At the r²SCAN+rVV10 level, Pd2Te3Se (space group C2/m, No. 12) shows an unscreened Drude ħω_p of 3.48 eV, a smallest principal Drude plasma energy ħω_p of 2.48 eV, a first (lowest) plasmon energy of 17.57 eV, a Q_LSP (−ε′/ε″) at 633 nm of 0.19, a percentage of solar radiation absorbed by an opaque slab of 41 % and a visible transmittance T_vis at a film thickness of 10 nm of 21 %.
At the DFT (r2SCAN) level, Ba2Mg3Cd (space group P63/mmc, No. 194) shows an unscreened Drude ħω_p of 2.90 eV, a smallest principal Drude plasma energy ħω_p of 2.34 eV, a first (lowest) plasmon energy of 8.57 eV, a Q_LSP (−ε′/ε″) at 633 nm of 0.82, a percentage of solar radiation absorbed by an opaque slab of 36 % and a visible transmittance T_vis at a film thickness of 10 nm of 34 %.
According to r²SCAN+rVV10, C18H20N8O2Pt (space group P-1, No. 2) has a 5d orbital population per Pt atom (occupied states) of 8.6, a platinum 5d band centre (filled states only, valence band top at zero) of -2.17 eV, a 2p orbital population per C atom (occupied states) of 2.6, a carbon 2p band centre (filled states only, valence band top at zero) of -4.77 eV, a 2p orbital population per O atom (occupied states) of 4.7 and an oxygen 2p band centre (filled states only, valence band top at zero) of -3.54 eV.
At the DFT (r2SCAN) level, La2Pd4CuP3 (space group P-4m2) shows a free-carrier plasma frequency of 3.51 eV, a r.m.s. Fermi speed of 4.90 ×10⁵ m/s, a bulk resistivity × electron mean free path of 20.3 ×10⁻¹⁶ Ω m², a minimum plasma frequency of 1.93 eV, a largest principal plasma frequency of 4.07 eV and a ρλ product along the best axis of 15.1 ×10⁻¹⁶ Ω m².
According to DFT (r2SCAN), Ti2NbGa3 (space group Cmmm, No. 65) has a C11 of 190 GPa, a C12 of 117 GPa, a C13 of 106 GPa, a C22 of 192 GPa, a C23 of 105 GPa and a C33 of 208 GPa.
According to r²SCAN+rVV10, C28H14F10N4 (space group P-1, No. 2) has a d_NN(C–H) of 1.08 angstrom, a d_NN(C–N) of 1.29 angstrom, a d_NN(C–F) of 1.33 angstrom and a nearest-neighbour spacing d(C–C) of 1.38 angstrom.
At the DFT (r2SCAN) level, SrRu2Al2B (space group P4/mmm, No. 123) shows an imaginary dielectric function ε_2 (interband only) at 0.5 eV of 15, an imaginary dielectric function ε_2 (interband only) at 0.75 eV of 26, an imaginary dielectric function ε_2 (interband only) at 1 eV of 20, an imaginary dielectric function ε_2 (interband only) at 1.25 eV of 14, an imaginary dielectric function ε_2 (interband only) at 1.5 eV of 8.2 and an imaginary dielectric function ε_2 (interband only) at 2 eV of 9.9.
At the DFT (r2SCAN) level, WNi2Pd5 (space group Pbam, No. 55) shows a magnetic moment per atom of 0.00 Bohr magnetons per atom.
At the DFT (r2SCAN) level, Ti4Sn2CO (space group P-3m1, No. 164) shows a C_abs/V of a small sphere in water (400–700 nm) of 16 μm²/μm³ and a C_abs/V of a small sphere in water (700–1350 nm) of 5.7 μm²/μm³.
According to r²SCAN+rVV10, K2AgYBr6 (space group P21/c, No. 14) has an effective mass of holes along c* of 1.4 mₑ, a b-axis hole mass m_h,b of 3.9 mₑ and a m_h* (∥ a) of 4.0 mₑ.
According to DFT (r2SCAN), the 119Sn Mössbauer spectrum of AlSnTaO6 (space group P-31c) has a chemical isomer shift of tin relative to SnO2 or CaSnO3 of 0.00 mm/s, a quadrupole splitting ΔE_Q of Sn of 0.06 mm/s, a zz component of the Sn electric-field-gradient tensor in its principal axis system of -0.74 ×10²¹ V/m² and an asymmetry parameter η of the Sn EFG tensor of 0.00.
According to r²SCAN+U, NaMo3O4(PO4)3 (space group P-1, No. 2) has a d_NN(P–O) of 1.52 angstrom, a d_NN(Mo–O) of 1.67 angstrom and a d_NN(Na–O) of 2.35 angstrom.